First-principles data

formula	symmetry	case	method	DOS within ~0.2 eV of EF [states/eV per atom]
AuCuNi3Sn2	Cm	-	r2SCAN	0.587
ScZrIn	-	(100) thin film, about 8 Å thick, with thallium in place of the outermost indium	r2SCAN	1.008